Simulation summary

Q: What does rev-vdW-DF2 give for an ordered monolayer of the thiol C4H10S (R-SH → RS* + ½ H2, R = butyl) on clean copper (111) surface (molecular coverage 5.21 nm⁻², 2 per periodic cell) (remark: this kind of calculation missed its lab check; without the metal adatoms that real thiolates bind)?
A: The monolayer thickness (top atom of the uncoated surface to top atom of the molecules, excluding H) is 6.2 Å.

Q: What does rev-vdW-DF2 give for an ordered monolayer of the phosphonic acid C8H19O3P (R-PO(OH)2 → RPO3H* + H*, R = octyl, H* on a surface anion) on bare α-Al2O3(0001) slab (molecular coverage 2.56 nm⁻², 1 per periodic cell) (remark: this kind of calculation missed its lab check; protons moved, so the layer isn't quite the equation's product; includes a rearrangement of the surface)?
A: The monolayer thickness (top atom of the uncoated surface to top atom of the molecules, excluding H) is 8.8 Å.